Relaxed structures from a DFT study of C on As's site in Al4Sb3As (P-43m)

They can include metastable forms and reference structures, such as a clean host or a free molecule. Learned potentials proposed many of the starting structures, and made any amorphous part.

A periodic cell (Al24As5CSb18, charge -1), relaxed in r2SCAN+rVV10:
48
Lattice="-6.0351 -6.0351 6.0351 -6.0351 6.0351 6.0351 -6.0351 0 -12.0703" pbc="T T T"
Sb -8.966 -0.038 -9.124
Al -10.586 -1.457 -7.517
Al -7.526 1.501 -7.498
Sb -9.142 3.106 -6.083
Sb -9.136 -3.097 -6.011
As -6.062 0.011 -6.031
Al -10.892 -4.847 -4.867
Al -7.521 -1.488 -4.607
Al -10.626 1.479 -4.596
Al -4.562 1.423 -4.547
Sb -12.043 -3.103 -3.115
Sb -12.11 3.115 -3.116
Sb -9.054 0.003 -3.026
Sb -6.041 3.02 -3.021
Sb -2.93 0.037 -2.931
Al -10.633 -1.495 -1.499
Al -13.55 1.505 -1.523
Al -10.634 4.602 -1.478
Al -4.556 -1.444 -1.435
Al -7.472 1.433 -1.421
As -12.091 0.003 -0.068
Sb -9.052 -3.036 -0.003
Sb -9.051 3.042 -0.004
As -6.012 0.002 0.057
Al -1.175 -1.165 1.168
Al -13.544 -1.445 1.425
Al -10.63 1.433 1.412
Al -7.467 -1.496 1.491
Al -4.552 1.504 1.512
Al -7.465 4.602 1.468
Sb -15.171 0.037 2.919
Sb -9.048 0.004 3.014
Sb -12.062 3.02 3.011
Sb -6.06 -3.105 3.106
Sb -5.992 3.113 3.103
Al -13.541 1.425 4.538
Al -10.578 -1.488 4.598
Al -7.475 1.479 4.586
Al -7.206 -4.851 4.86
C -6.032 -6.024 6.034
Sb -8.964 -3.1 6
As -12.04 0.011 6.019
As -6.034 -0.002 6.029
Sb -8.962 3.105 6.073
Al -7.514 -1.459 7.506
Al -10.576 1.5 7.488
Sb -9.135 -0.039 9.11
Al -10.892 -1.164 10.892

A periodic cell (Al24As5CSb18, charge +1), relaxed in r2SCAN+rVV10:
48
Lattice="-6.0351 -6.0351 6.0351 -6.0351 6.0351 6.0351 -6.0351 0 -12.0703" pbc="T T T"
Al -7.197 -1.122 -10.901
Sb -8.972 -0.044 -9.128
Al -10.587 -1.449 -7.505
Al -7.507 1.498 -7.485
Sb -9.17 3.086 -6.093
Sb -9.131 -3.111 -6.01
As -6.064 0.008 -6.023
Al -10.898 -4.842 -4.879
Al -7.515 -1.479 -4.599
Al -10.644 1.451 -4.605
Al -4.554 1.426 -4.54
Sb -12.041 -3.117 -3.122
Sb -12.122 3.096 -3.129
Sb -9.061 -0.001 -3.034
Sb -6.05 3.01 -3.033
Sb -2.924 0.043 -2.923
Al -10.63 -1.488 -1.498
Al -13.539 1.501 -1.508
Al -10.649 4.633 -1.477
Al -4.565 -1.419 -1.418
Al -7.482 1.437 -1.43
As -12.078 0.002 -0.07
Sb -9.05 -3.043 -0.004
Sb -9.054 3.038 -0.003
As -6.023 0.001 0.06
Al -13.538 -1.421 1.406
Al -10.621 1.433 1.423
Al -7.468 -1.491 1.489
Al -4.563 1.501 1.498
Al -7.45 4.632 1.469
Sb -15.178 0.043 2.91
Sb -9.039 0.001 3.023
Sb -12.052 3.01 3.024
Sb -6.055 -3.126 3.111
Sb -5.982 3.097 3.116
Al -13.55 1.427 4.53
Al -10.585 -1.478 4.588
Al -7.455 1.453 4.596
Al -7.204 -4.842 4.873
C -6.033 -6.011 6.03
Sb -8.972 -3.111 5.997
As -12.04 0.007 6.008
As -6.034 -0.027 6.03
Sb -8.933 3.087 6.086
Al -7.517 -1.449 7.494
Al -10.594 1.493 7.469
Sb -9.13 -0.043 9.116
Al -10.901 -1.129 10.895

A periodic cell (Al24As5CSb18, charge +1, atomic moments summing to 0.9 μB), relaxed in r2SCAN+rVV10:
48
Lattice="-6.0351 -6.0351 6.0351 -6.0351 6.0351 6.0351 -6.0351 0 -12.0703" pbc="T T T"
Al -7.195 -1.135 -10.905
Sb -8.967 -0.042 -9.115
Al -10.602 -1.448 -7.501
Al -7.502 1.494 -7.48
Sb -9.15 3.104 -6.092
Sb -9.126 -3.124 -6.012
As -6.06 0.011 -6.024
Al -10.906 -4.849 -4.878
Al -7.51 -1.473 -4.607
Al -10.637 1.466 -4.607
Al -4.567 1.417 -4.542
Sb -12.043 -3.115 -3.122
Sb -12.11 3.113 -3.127
Sb -9.059 0.005 -3.031
Sb -6.048 3.014 -3.023
Sb -2.933 0.036 -2.904
Al -10.627 -1.495 -1.501
Al -13.517 1.488 -1.515
Al -10.649 4.63 -1.473
Al -4.591 -1.424 -1.409
Al -7.484 1.439 -1.423
As -12.061 0.003 -0.074
Sb -9.051 -3.062 -0.005
Sb -9.054 3.056 -0.005
As -6.039 0.002 0.064
Al -13.508 -1.425 1.399
Al -10.619 1.438 1.416
Al -7.47 -1.495 1.493
Al -4.584 1.49 1.506
Al -7.451 4.627 1.465
Sb -15.171 0.035 2.894
Sb -9.045 0.005 3.021
Sb -12.057 3.014 3.013
Sb -6.057 -3.118 3.11
Sb -5.993 3.11 3.116
Al -13.534 1.415 4.533
Al -10.589 -1.475 4.597
Al -7.464 1.465 4.597
Al -7.195 -4.849 4.869
C -6.033 -6.019 6.029
Sb -8.978 -3.123 6
As -12.042 0.007 6.012
As -6.033 -0.006 6.029
Sb -8.951 3.105 6.082
Al -7.497 -1.448 7.491
Al -10.6 1.49 7.468
Sb -9.136 -0.043 9.104
Al -10.903 -1.139 10.895

A periodic cell (Al24As5CSb18, charge +3), relaxed in r2SCAN+rVV10:
48
Lattice="-6.0351 -6.0351 6.0351 -6.0351 6.0351 6.0351 -6.0351 0 -12.0703" pbc="T T T"
Sb -8.983 -0.057 -9.108
Al -7.5 1.483 -7.47
Sb -9.174 3.097 -6.105
Sb -9.132 -3.166 -6.023
As -6.083 -0.001 -6.026
Al -10.933 -4.866 -4.899
Al -7.524 -1.475 -4.613
Al -10.66 1.446 -4.624
Al -4.597 1.389 -4.545
Sb -12.055 -3.146 -3.136
Sb -12.124 3.101 -3.142
Sb -9.079 -0.001 -3.044
Sb -6.063 2.993 -3.026
Sb -2.956 0.019 -2.874
Al -10.628 -1.509 -1.511
Al -13.496 1.46 -1.514
Al -10.675 4.651 -1.478
Al -4.651 -1.418 -1.377
Al -7.513 1.436 -1.428
As -12.039 -0.01 -0.086
Sb -9.067 -3.114 -0.011
Sb -9.068 3.068 -0.007
As -6.092 -0.009 0.073
Al -1.167 -1.123 1.165
Al -13.477 -1.423 1.368
Al -10.619 1.439 1.415
Al -7.502 -1.511 1.495
Al -4.633 1.461 1.501
Al -7.441 4.649 1.458
Sb -15.173 0.022 2.858
Sb -9.059 -0.002 3.025
Sb -12.065 3.002 3.008
Sb -6.077 -3.152 3.109
Sb -6.002 3.098 3.125
Al -13.532 1.395 4.522
Al -10.603 -1.478 4.593
Al -4.597 -1.455 4.574
Al -7.471 1.445 4.602
Al -7.188 -4.867 4.883
C -6.039 -6.032 6.027
Sb -9.009 -3.171 5.996
As -12.046 -0.002 5.999
As -6.044 -0.022 6.02
Sb -8.95 3.098 6.088
Al -10.627 1.477 7.447
Al -7.493 -1.453 7.467
Sb -9.145 -0.059 9.087
Al -10.915 -1.129 10.888

A periodic cell (Al24As5CSb18, charge +3, atomic moments summing to 0.9 μB), relaxed in r2SCAN+rVV10:
48
Lattice="-6.0351 -6.0351 6.0351 -6.0351 6.0351 6.0351 -6.0351 0 -12.0703" pbc="T T T"
Al -10.614 -1.447 -7.488
Al -7.508 1.491 -7.47
Sb -9.163 3.105 -6.097
Sb -9.128 -3.149 -6.014
As -6.093 0.006 -6.015
Al -10.918 -4.854 -4.895
Al -7.532 -1.475 -4.602
Al -4.587 1.402 -4.552
Al -10.644 1.457 -4.612
Sb -12.043 -3.141 -3.124
Sb -12.118 3.12 -3.149
Sb -9.07 0.007 -3.038
Sb -6.046 3.014 -3.019
Sb -2.93 0.03 -2.902
Al -10.615 -1.5 -1.506
Al -13.49 1.48 -1.496
Al -4.623 -1.402 -1.378
Al -7.5 1.445 -1.434
Al -10.681 4.657 -1.449
Al -16.933 -1.112 -1.163
As -12.027 0.005 -0.081
Sb -9.054 -3.09 -0.004
Sb -9.05 3.079 -0.005
As -6.072 0.008 0.071
Al -1.166 -1.109 1.16
Al -13.476 -1.403 1.373
Al -10.599 1.447 1.425
Al -7.418 4.658 1.447
Al -7.484 -1.5 1.497
Al -4.607 1.483 1.494
Sb -15.176 0.025 2.882
Sb -2.95 -0.05 2.946
Sb -9.03 0.011 3.027
Sb -12.054 3.011 3.006
Sb -6.062 -3.15 3.106
Sb -5.979 3.122 3.132
Al -13.521 1.401 4.547
Al -10.569 -1.47 4.59
Al -7.454 1.46 4.606
Al -7.186 -4.852 4.892
C -6.035 -6.017 6.033
Sb -8.978 -3.142 6.003
As -12.012 0.005 6.001
As -6.03 -0.01 6.026
Sb -8.94 3.109 6.085
Al -7.48 -1.44 7.479
Al -10.595 1.488 7.455
Sb -9.123 -0.048 9.104

A periodic cell (Al24As5CSb18, atomic moments summing to 0.5 μB), relaxed in r2SCAN+rVV10:
48
Lattice="-6.0351 -6.0351 6.0351 -6.0351 6.0351 6.0351 -6.0351 0 -12.0703" pbc="T T T"
Sb -8.97 -0.04 -9.127
Al -10.586 -1.45 -7.511
Al -7.515 1.498 -7.491
Sb -9.153 3.092 -6.089
Sb -9.134 -3.104 -6.01
As -6.061 0.009 -6.027
Al -10.895 -4.844 -4.872
Al -7.518 -1.482 -4.604
Al -10.634 1.463 -4.601
Al -4.559 1.426 -4.545
Sb -12.043 -3.11 -3.119
Sb -12.114 3.104 -3.122
Sb -9.057 0 -3.029
Sb -6.046 3.015 -3.027
Sb -2.927 0.04 -2.928
Al -10.633 -1.491 -1.498
Al -13.544 1.503 -1.514
Al -10.639 4.618 -1.478
Al -4.56 -1.431 -1.427
Al -7.476 1.434 -1.426
As -12.084 0.002 -0.068
Sb -9.052 -3.039 -0.004
Sb -9.052 3.036 -0.003
As -6.017 0.002 0.058
Al -1.169 -1.145 1.169
Al -13.541 -1.432 1.416
Al -10.627 1.433 1.418
Al -7.468 -1.491 1.489
Al -4.557 1.505 1.504
Al -7.46 4.617 1.468
Sb -15.174 0.04 2.914
Sb -9.044 0.001 3.02
Sb -12.058 3.014 3.018
Sb -6.059 -3.112 3.109
Sb -5.989 3.103 3.11
Al -13.545 1.426 4.536
Al -10.582 -1.483 4.595
Al -7.464 1.463 4.592
Al -7.207 -4.845 4.863
C -6.033 -6.016 6.03
Sb -8.966 -3.104 5.999
As -12.041 0.008 6.014
As -6.033 -0.015 6.031
Sb -8.947 3.094 6.078
Al -7.516 -1.452 7.501
Al -10.588 1.497 7.48
Sb -9.133 -0.041 9.113
Al -10.895 -1.149 10.891

A periodic cell (Al24As5CSb18, charge +2, atomic moments summing to 0.5 μB), relaxed in r2SCAN+rVV10:
48
Lattice="-6.0351 -6.0351 6.0351 -6.0351 6.0351 6.0351 -6.0351 0 -12.0703" pbc="T T T"
Al -7.194 -1.118 -10.903
Sb -8.969 -0.045 -9.118
Al -10.602 -1.442 -7.496
Al -7.496 1.495 -7.473
Sb -9.166 3.091 -6.099
Sb -9.124 -3.131 -6.012
As -6.064 0.012 -6.02
Al -10.907 -4.844 -4.881
Al -7.508 -1.468 -4.603
Al -10.645 1.453 -4.611
Al -4.565 1.419 -4.54
Sb -12.045 -3.122 -3.124
Sb -12.116 3.102 -3.132
Sb -9.063 0.003 -3.034
Sb -6.052 3.008 -3.027
Sb -2.93 0.039 -2.903
Al -10.626 -1.49 -1.499
Al -13.511 1.485 -1.506
Al -10.656 4.647 -1.47
Al -4.592 -1.413 -1.403
Al -7.488 1.439 -1.427
As -12.057 -0.001 -0.072
Sb -9.051 -3.068 -0.005
Sb -9.055 3.051 -0.003
As -6.043 0.001 0.062
Al -13.51 -1.415 1.392
Al -10.616 1.437 1.421
Al -7.471 -1.489 1.49
Al -4.588 1.487 1.497
Al -7.442 4.645 1.464
Sb -15.173 0.038 2.892
Sb -9.04 0.003 3.026
Sb -12.052 3.008 3.018
Sb -6.055 -3.128 3.111
Sb -5.987 3.099 3.12
Al -13.537 1.418 4.53
Al -10.59 -1.469 4.593
Al -7.456 1.453 4.603
Al -7.193 -4.844 4.872
C -6.032 -6.013 6.029
Sb -8.98 -3.13 5.999
As -12.039 0.008 6.006
As -6.033 -0.018 6.029
Sb -8.936 3.095 6.088
Al -7.499 -1.441 7.485
Al -10.605 1.49 7.459
Sb -9.134 -0.044 9.106
Al -10.903 -1.125 10.893

A periodic cell (Al24As5CSb18, charge +2, atomic moments summing to 1.4 μB), relaxed in r2SCAN+rVV10:
48
Lattice="-6.0351 -6.0351 6.0351 -6.0351 6.0351 6.0351 -6.0351 0 -12.0703" pbc="T T T"
Sb -8.98 -0.048 -9.119
Al -7.51 1.486 -7.472
Sb -9.153 3.113 -6.093
Sb -9.128 -3.138 -6.013
As -6.087 0.005 -6.013
Al -10.912 -4.852 -4.886
Al -13.517 -1.451 -4.586
Al -7.532 -1.481 -4.601
Al -4.586 1.403 -4.554
Al -10.637 1.464 -4.607
Sb -12.043 -3.131 -3.116
Sb -12.113 3.128 -3.14
Sb -9.067 0.007 -3.031
Sb -6.045 3.02 -3.018
Sb -2.929 0.028 -2.904
Al -10.623 -1.502 -1.503
Al -13.502 1.481 -1.503
Al -4.617 -1.416 -1.388
Al -7.494 1.441 -1.429
Al -10.674 4.642 -1.448
Al -16.931 -1.127 -1.166
As -12.039 0.008 -0.079
Sb -9.055 -3.078 -0.004
Sb -9.049 3.08 -0.004
As -6.062 0.008 0.068
Al -1.166 -1.126 1.159
Al -13.483 -1.416 1.382
Al -10.607 1.444 1.418
Al -7.424 4.646 1.444
Al -7.479 -1.5 1.495
Al -4.598 1.481 1.499
Sb -15.177 0.024 2.888
Sb -9.034 0.014 3.02
Sb -12.057 3.017 3.003
Sb -6.062 -3.134 3.099
Sb -5.986 3.129 3.123
Al -10.57 -1.475 4.589
Al -4.578 -1.456 4.58
Al -13.521 1.403 4.55
Al -7.459 1.466 4.602
Al -7.19 -4.849 4.884
C -6.033 -6.02 6.031
Sb -8.98 -3.132 6.001
As -12.014 0.008 6.002
As -6.03 -0.004 6.028
Sb -8.949 3.118 6.079
Al -10.59 1.487 7.461
Sb -9.126 -0.046 9.099

A periodic cell (Al48As11CSb36, atomic moments summing to 0.5 μB), relaxed in r2SCAN+rVV10:
96
Lattice="6.0351 12.0703 6.0351 6.0351 6.0351 -12.0703 -6.0351 12.0703 -6.0351" pbc="T T T"
Al 1.453 16.646 -13.554
Sb -3.014 15.086 -12.073
Sb 3.017 15.089 -12.076
As 0.006 18.104 -12.092
Sb 3.022 21.117 -12.076
Al 4.587 10.596 -10.623
Al 1.442 13.515 -10.623
Al -1.441 16.66 -10.635
Al 4.586 16.657 -10.623
Al 1.443 19.545 -10.629
Al 4.597 22.688 -10.629
Sb 6.069 8.968 -9.144
Sb 3.016 12.063 -9.054
Sb 6.047 15.098 -9.051
Sb 3.024 24.14 -9.057
Sb 6.003 27.24 -9.142
Sb -0.01 15.092 -9.042
Sb 3.012 18.105 -9.041
Sb 0.004 21.125 -9.048
Sb 6.041 21.118 -9.047
Al 4.585 7.478 -7.519
Al 1.435 10.624 -7.479
Al 7.481 10.568 -7.538
Al -1.482 13.512 -7.489
Al 4.595 13.514 -7.495
Al 1.432 16.666 -7.462
Al 7.52 16.652 -7.486
Al 4.591 19.546 -7.47
Al 7.52 22.649 -7.465
Al 1.447 22.698 -7.474
Al 4.606 25.62 -7.529
As 6.074 12.071 -6.066
Sb 9.14 21.043 -6.067
Sb 3.03 9.058 -6.047
As -0.021 12.069 -6.031
Sb -3.106 15.002 -6.002
Sb 3.023 15.089 -6.034
Sb 9.15 15.174 -6.005
As -0.029 18.107 -5.997
As 6.057 18.105 -6.033
Sb 3.008 21.118 -6.021
As 6.028 24.133 -6.038
Al -4.861 13.24 -4.863
Al 10.9 16.925 -4.864
Al 1.45 7.481 -4.596
Al -1.482 10.61 -4.586
Al 4.611 10.63 -4.604
Al 1.442 13.509 -4.595
Al 7.54 13.55 -4.617
Al -1.501 16.604 -4.591
Al 4.599 16.662 -4.59
Al 7.514 19.553 -4.581
Al 1.42 19.585 -4.531
Al 4.543 22.704 -4.548
Sb -3.1 12.103 -3.102
Sb 9.139 18.067 -3.104
Sb 3.017 6.03 -3.019
Sb -0.005 9.053 -3.023
Sb 3.029 12.068 -3.026
Sb -0.006 15.081 -3.015
Sb 6.048 15.081 -3.028
Sb -3.014 18.106 -3.014
Sb 3.016 18.104 -3.011
Sb 6.035 21.12 -3.017
Sb 0.031 21.211 -2.923
Sb 2.931 24.103 -2.933
Al 1.451 4.559 -1.451
Al 1.448 10.621 -1.452
Al -1.485 13.495 -1.487
Al 7.523 16.667 -1.494
Al -1.449 19.57 -1.452
Al -1.443 7.47 -1.446
Al 4.578 7.48 -1.442
Al 4.601 13.511 -1.446
Al 1.443 16.652 -1.441
Al 4.545 19.584 -1.431
Al 1.171 22.96 -1.174
As 0.005 6.023 0.002
Sb 3.02 9.064 0.009
As 0.002 12.075 0
As 6.039 12.071 0.02
Sb 3.024 15.084 0.005
As 0.003 18.115 0
As 6.035 18.096 -0.008
Sb 2.928 21.204 -0.035
C 0 24.138 -0.001
Al 1.447 7.476 1.444
Al 4.585 10.619 1.482
Al 1.486 13.503 1.484
Al 7.491 13.52 1.476
Al 4.607 16.614 1.486
Al 1.453 19.569 1.452
Sb 3.018 18.1 3.018
Sb 3.102 12.11 3.102
Sb 6.005 15.007 3.104
Al 4.861 13.242 4.86

A periodic cell (Al48As11CSb36, charge -1), relaxed in r2SCAN+rVV10:
96
Lattice="6.0351 12.0703 6.0351 6.0351 6.0351 -12.0703 -6.0351 12.0703 -6.0351" pbc="T T T"
Al 1.454 16.654 -13.553
Sb -3.014 15.09 -12.071
Sb 3.015 15.09 -12.078
As 0.005 18.108 -12.09
Sb 3.019 21.116 -12.074
Al 4.586 10.59 -10.617
Al 1.444 13.519 -10.621
Al -1.438 16.667 -10.632
Al 4.589 16.659 -10.625
Al 1.444 19.548 -10.626
Al 4.597 22.694 -10.631
Sb 6.072 8.965 -9.141
Sb 3.02 12.065 -9.056
Sb 6.044 15.095 -9.051
Sb 3.025 24.141 -9.056
Sb 6.005 27.241 -9.14
Sb -0.002 9.056 -9.049
Sb -0.006 15.093 -9.044
Sb 3.015 18.106 -9.045
Sb 6.039 21.122 -9.047
Al 4.584 7.489 -7.518
Al 1.44 10.632 -7.474
Al 7.482 10.573 -7.538
Al -1.483 13.525 -7.487
Al 4.593 13.518 -7.488
Al 1.435 16.671 -7.464
Al 7.517 16.658 -7.488
Al 4.591 19.55 -7.471
Al 1.445 22.703 -7.476
Al 7.524 22.651 -7.463
Al 4.606 25.629 -7.526
As 6.073 12.07 -6.062
Sb 9.139 21.038 -6.067
Sb 3.027 9.057 -6.041
As -0.02 12.072 -6.034
Sb -3.106 15 -6
Sb 3.018 15.09 -6.034
Sb 9.14 15.176 -6.007
As -0.027 18.106 -5.997
As 6.056 18.109 -6.032
Sb 3.007 21.121 -6.027
As 6.029 24.135 -6.037
Al -4.86 13.246 -4.861
Al 10.895 16.928 -4.86
Al 1.45 7.484 -4.592
Al -1.482 10.62 -4.582
Al 4.606 10.636 -4.6
Al 1.443 13.512 -4.593
Al 7.538 13.556 -4.612
Al -1.502 16.608 -4.589
Al 4.595 16.668 -4.592
Al 7.514 19.564 -4.576
Al 1.423 19.592 -4.532
Al 4.542 22.707 -4.546
Sb -3.102 12.105 -3.102
Sb 9.139 18.072 -3.104
Sb -3.016 6.034 -3.015
Sb 3.016 6.029 -3.017
Sb -0.007 9.055 -3.022
Sb 6.037 9.056 -3.017
Sb 3.024 12.072 -3.022
Sb -0.002 15.082 -3.017
Sb 6.045 15.087 -3.028
Sb 3.014 18.106 -3.013
Sb 0.027 21.21 -2.929
Sb 2.933 24.106 -2.931
Al 1.454 4.556 -1.452
Al -1.486 13.502 -1.488
Al 7.526 16.673 -1.493
Al -1.454 19.58 -1.453
Al -1.441 7.475 -1.441
Al 4.582 7.483 -1.442
Al 1.447 10.623 -1.448
Al 4.6 13.516 -1.445
Al 1.441 16.659 -1.438
Al 4.543 19.593 -1.43
Al 1.176 22.963 -1.176
As 0.003 6.017 0.002
Sb 3.019 9.06 0.009
As 0.002 12.082 0
As 6.039 12.074 0.02
Sb 3.024 15.085 0.004
As 0.002 18.121 0.001
As 6.034 18.099 -0.007
Sb 2.933 21.208 -0.033
Al 1.442 7.479 1.442
Al 4.583 10.623 1.481
Al 1.488 13.508 1.489
Al 7.495 13.526 1.478
Al 4.606 16.617 1.489
Al 1.458 19.581 1.454
Sb 3.017 6.04 3.016
Sb 3.103 12.109 3.101
Sb 6.005 15.003 3.1
Al 4.861 13.248 4.859
C 6.035 12.068 6.035

A periodic cell (Al24As5CSb18, charge +1, net moment 2 μB), relaxed in HSE06:
48
Lattice="-6.0351 -6.0351 6.0351 -6.0351 6.0351 6.0351 -6.0351 0 -12.0703" pbc="T T T"
Al -7.198 -1.139 -10.899
Sb -8.97 -0.033 -9.114
Al -7.5 1.492 -7.487
Sb -9.143 3.1 -6.086
Sb -9.12 -3.12 -6.024
As -6.055 0.01 -6.024
Al -10.902 -4.848 -4.875
Al -7.511 -1.473 -4.602
Al -13.532 -1.447 -4.571
Al -10.633 1.464 -4.603
Al -4.563 1.425 -4.54
Sb -12.046 -3.112 -3.119
Sb -12.102 3.107 -3.125
Sb -9.058 0.006 -3.034
Sb -6.046 3.013 -3.022
Sb -2.938 0.031 -2.906
Al -10.618 -1.498 -1.507
Al -13.512 1.485 -1.518
Al -10.641 4.625 -1.477
Al -4.597 -1.422 -1.414
Al -7.49 1.444 -1.432
As -12.052 0.002 -0.072
Sb -9.051 -3.058 -0.005
Sb -9.054 3.052 -0.005
As -6.048 0.004 0.063
Al -13.504 -1.424 1.405
Al -10.613 1.443 1.423
Al -7.48 -1.497 1.498
Al -4.589 1.487 1.51
Al -7.459 4.622 1.467
Sb -15.164 0.031 2.897
Sb -9.047 0.006 3.023
Sb -12.056 3.013 3.013
Sb -6.055 -3.115 3.108
Sb -6 3.106 3.114
Al -13.539 1.424 4.53
Al -10.588 -1.474 4.592
Al -4.568 -1.447 4.56
Al -7.467 1.462 4.591
Al -7.199 -4.848 4.866
C -6.033 -6.02 6.029
Sb -8.985 -3.12 6.013
As -12.048 0.007 6.011
As -6.033 -0.006 6.029
Sb -8.958 3.098 6.076
Al -10.603 1.488 7.475
Sb -9.131 -0.033 9.104
Al -10.9 -1.143 10.888

A periodic cell (Al24As5CSb18, net moment 1 μB), relaxed in HSE06:
48
Lattice="-6.0351 -6.0351 6.0351 -6.0351 6.0351 6.0351 -6.0351 0 -12.0703" pbc="T T T"
Al -7.205 -1.144 -10.895
Sb -8.975 -0.032 -9.125
Al -10.582 -1.457 -7.516
Al -7.517 1.496 -7.493
Sb -9.151 3.09 -6.082
Sb -9.126 -3.1 -6.019
As -6.06 0.007 -6.022
Al -10.89 -4.838 -4.869
Al -7.522 -1.485 -4.595
Al -10.63 1.46 -4.598
Al -4.554 1.432 -4.541
Sb -12.05 -3.105 -3.11
Sb -12.103 3.099 -3.118
Sb -9.056 0.002 -3.026
Sb -6.046 3.015 -3.029
Sb -2.929 0.036 -2.932
Al -10.626 -1.494 -1.501
Al -13.544 1.503 -1.517
Al -10.635 4.617 -1.478
Al -4.561 -1.428 -1.431
Al -7.479 1.438 -1.434
As -12.08 0.002 -0.067
Sb -9.051 -3.036 -0.005
Sb -9.053 3.031 -0.006
As -6.022 0.003 0.058
Al -13.542 -1.432 1.42
Al -10.623 1.436 1.426
Al -7.475 -1.494 1.492
Al -4.557 1.505 1.508
Al -7.467 4.615 1.467
Sb -15.171 0.036 2.919
Sb -9.045 0.002 3.019
Sb -12.056 3.014 3.02
Sb -6.051 -3.108 3.101
Sb -5.999 3.1 3.104
Al -13.55 1.431 4.531
Al -10.579 -1.487 4.586
Al -7.467 1.46 4.588
Al -7.211 -4.839 4.86
C -6.032 -6.014 6.03
Sb -8.974 -3.098 6.009
As -12.043 0.005 6.01
As -6.033 -0.018 6.031
Sb -8.949 3.091 6.072
Al -7.52 -1.457 7.506
Al -10.587 1.493 7.481
Sb -9.127 -0.032 9.113
Al -10.893 -1.149 10.885

A periodic cell (Al24As5CSb18, charge +3, net moment 2 μB), relaxed in HSE06:
48
Lattice="-6.0351 -6.0351 6.0351 -6.0351 6.0351 6.0351 -6.0351 0 -12.0703" pbc="T T T"
Al -7.514 1.491 -7.471
Sb -9.166 3.102 -6.09
Sb -9.122 -3.15 -6.02
As -6.097 0.004 -6.011
Al -10.918 -4.848 -4.892
Al -7.538 -1.476 -4.59
Al -13.515 -1.444 -4.587
Al -4.592 1.411 -4.556
Al -10.637 1.453 -4.606
Sb -12.048 -3.141 -3.113
Sb -12.108 3.114 -3.143
Sb -9.07 0.007 -3.031
Sb -6.047 3.013 -3.02
Sb -2.936 0.028 -2.907
Al -10.61 -1.502 -1.506
Al -13.487 1.48 -1.497
Al -4.629 -1.404 -1.377
Al -7.507 1.455 -1.441
Al -10.682 4.655 -1.443
Al -16.93 -1.113 -1.171
As -12.021 0.008 -0.076
Sb -9.053 -3.091 -0.005
Sb -9.051 3.081 -0.004
As -6.077 0.013 0.066
Al -1.168 -1.11 1.168
Al -13.471 -1.407 1.374
Al -10.592 1.453 1.433
Al -7.417 4.655 1.443
Al -7.491 -1.499 1.495
Al -4.608 1.484 1.495
Sb -15.172 0.023 2.885
Sb -9.03 0.011 3.024
Sb -2.957 -0.042 2.951
Sb -12.054 3.012 3.008
Sb -6.058 -3.147 3.095
Sb -5.987 3.115 3.128
Al -10.563 -1.474 4.576
Al -4.581 -1.451 4.578
Al -13.516 1.407 4.551
Al -7.457 1.455 4.599
Al -7.187 -4.846 4.891
C -6.034 -6.017 6.032
Sb -8.986 -3.142 6.007
As -12.007 0 5.997
As -6.029 -0.011 6.027
Sb -8.938 3.106 6.077
Al -10.592 1.487 7.455
Sb -9.116 -0.038 9.1

A periodic cell (Al24As5CSb18, charge +2, net moment 1 μB), relaxed in HSE06:
48
Lattice="-6.0351 -6.0351 6.0351 -6.0351 6.0351 6.0351 -6.0351 0 -12.0703" pbc="T T T"
Al -7.196 -1.121 -10.896
Sb -8.971 -0.037 -9.116
Al -7.495 1.491 -7.481
Sb -9.16 3.086 -6.095
Sb -9.118 -3.125 -6.022
As -6.061 0.008 -6.02
Al -10.901 -4.842 -4.877
Al -7.512 -1.469 -4.597
Al -10.642 1.451 -4.606
Al -4.564 1.426 -4.542
Sb -12.046 -3.119 -3.12
Sb -12.107 3.098 -3.126
Sb -9.063 0.003 -3.034
Sb -6.052 3.007 -3.026
Sb -2.939 0.036 -2.903
Al -10.619 -1.495 -1.503
Al -13.507 1.481 -1.506
Al -10.648 4.645 -1.474
Al -4.598 -1.416 -1.403
Al -7.494 1.442 -1.435
As -12.05 -0.003 -0.069
Sb -9.049 -3.064 -0.005
Sb -9.055 3.05 -0.001
As -6.053 -0.001 0.063
Al -13.508 -1.413 1.401
Al -10.612 1.441 1.43
Al -7.483 -1.496 1.495
Al -4.596 1.479 1.503
Al -7.444 4.645 1.463
Sb -15.168 0.036 2.895
Sb -9.038 0.004 3.025
Sb -12.052 3.012 3.016
Sb -6.052 -3.126 3.106
Sb -5.994 3.094 3.119
Al -13.543 1.428 4.524
Al -10.591 -1.467 4.585
Al -4.567 -1.445 4.566
Al -7.462 1.451 4.597
Al -7.193 -4.842 4.873
C -6.03 -6.014 6.032
Sb -8.992 -3.13 6.01
As -12.042 0.012 6.002
As -6.031 -0.016 6.025
Sb -8.936 3.092 6.082
Al -7.494 -1.441 7.491
Al -10.605 1.493 7.459
Sb -9.131 -0.033 9.102
Al -10.899 -1.125 10.89
